Computed values

Crystal; Space group; Case; Functional; Result
Ga₄Al₂P₃As₃; #1; -1% [010] uniaxial strain; GFN1-xTB (tight binding); "energy relative to the unstrained structure 0.551 meV per atom; uniaxial normal stress (compression negative) -0.826 GPa"
Ni₃Co₂Tb; #65; +1% equibiaxial strain in (100); PET-OMat-S (machine-learned potential); "energy relative to the unstrained structure 2.043 meV per atom; ⟨σ∥⟩ (tension positive) 2.355 GPa"
SiO2; P6222; -1% biaxial strain in the (0001) plane; PET-OMat-S (machine-learned potential); "energy relative to the unstrained structure 1.269 meV per atom; ⟨σ∥⟩ (tension positive) -1.444 GPa"
ordered In₀.₇₅Ga₀.₂₅Te; -; 2D form, biaxial strain ε∥ = -1.5%; PET-OMAD-S+D3(BJ) (machine-learned potential); "energy relative to the unstrained structure 3.225 meV per atom; avg. in-plane σ2D (tension > 0) -0.940 N/m"
BiSbTe₃; -; 2D form, biaxial strain ε∥ = +4.5%; SevenNet-0 (machine-learned potential); "energy relative to the unstrained structure 16.50 meV per atom; avg. in-plane σ2D (tension > 0) 1.770 N/m"
CuCsO₂; #63; +0.75% equibiaxial strain in (001); GGA-PBEsol; "energy relative to the unstrained structure 0.264 meV per atom; ⟨σ∥⟩ (tension positive) 0.466 GPa"
CuCo; #12; +0.8% [100] uniaxial strain; MEAM (force field); "energy relative to the unstrained structure 0.427 meV per atom; uniaxial normal stress (compression negative) 1.469 GPa"
SnSi5Ge6; Cm; -1.2% uniaxial strain along [100]; GGA-PBE; "energy relative to the unstrained structure 1.532 meV per atom; uniaxial normal stress (compression negative) -1.701 GPa"
PdPtSi₂; #11; -1% [100] uniaxial strain; PET-OMat-S (machine-learned potential); "energy relative to the unstrained structure 0.763 meV per atom; uniaxial normal stress (compression negative) -1.635 GPa"
Bi₈Te₉; #166; +2.25% equibiaxial strain in (0001); GFN1-xTB (tight binding); "energy relative to the unstrained structure 4.565 meV per atom; ⟨σ∥⟩ (tension positive) 1.056 GPa"
Y₃Si₆N₁₁; #100; uniaxial strain ∥ [001]: +2%, transverse dimensions constant; MACE-MPA-0+D3(BJ) (machine-learned potential); "energy relative to the unstrained structure 4.385 meV per atom; uniaxial normal stress (compression negative) 5.867 GPa"
Al₂Nb₈C₃N₃; #164; +2.25% [0001] uniaxial strain; MACE-MPA-0 (machine-learned potential); "energy relative to the unstrained structure 3.991 meV per atom; uniaxial normal stress (compression negative) 4.382 GPa"
Zr₂BaSrO₆; #123; +1.5% [100] uniaxial strain; r²SCAN; "energy relative to the unstrained structure 2.739 meV per atom; uniaxial normal stress (compression negative) 4.146 GPa"
Al₂In₂AsSb₃; #25; (100)-plane biaxial strain: +1.6%, cell clamped out of plane; GGA-PBEsol; "energy relative to the unstrained structure 5.626 meV per atom; ⟨σ∥⟩ (tension positive) 1.819 GPa"
Al2NP; P3m1; -4.5% biaxial strain in the (0001) plane; GGA-PBE; "energy relative to the unstrained structure 45.81 meV per atom; ⟨σ∥⟩ (tension positive) -11.59 GPa"
ordered Al₀.₇₅Ga₀.₂₅P; #8; +1.2% [010] uniaxial strain; GGA-PBEsol; "energy relative to the unstrained structure 1.115 meV per atom; uniaxial normal stress (compression negative) 1.492 GPa"
CdAl4O7; C2/c; +2.4% uniaxial strain along [100]; PET-OMAD-S (machine-learned potential); "energy relative to the unstrained structure 2.420 meV per atom; uniaxial normal stress (compression negative) 2.548 GPa"
Ba3ZrTi2O9; P4mm; +3% uniaxial strain along [100], other dimensions held; GGA-PBEsol; "energy relative to the unstrained structure 9.848 meV per atom; uniaxial normal stress (compression negative) 7.866 GPa"
Ga₄SnSe₇; #7; -0.5% [001] uniaxial strain; r²SCAN; "energy relative to the unstrained structure 0.163 meV per atom; uniaxial normal stress (compression negative) -0.303 GPa"
GaIn₃PSb₂As; #25; -1% [001] uniaxial strain; PBE+D3; "energy relative to the unstrained structure 0.439 meV per atom; uniaxial normal stress (compression negative) -0.465 GPa"
Cu₅Mo; #167; +3% equibiaxial strain in (0001); EAM (force field); "energy relative to the unstrained structure 9.708 meV per atom; ⟨σ∥⟩ (tension positive) 3.809 GPa"
Al3As2Sb; I-4m2; -2% biaxial strain in the (001) plane; LDA; "energy relative to the unstrained structure 6.598 meV per atom; ⟨σ∥⟩ (tension positive) -2.232 GPa"
AlGa₂Sb₃; #119; -2% equibiaxial strain in (001); MACE-MPA-0 (machine-learned potential); "energy relative to the unstrained structure 5.179 meV per atom; ⟨σ∥⟩ (tension positive) -1.407 GPa"
Y₂AgGe₂; #127; +2% equibiaxial strain in (100); PET-OMAD-S (machine-learned potential); "energy relative to the unstrained structure 5.727 meV per atom; ⟨σ∥⟩ (tension positive) 2.169 GPa"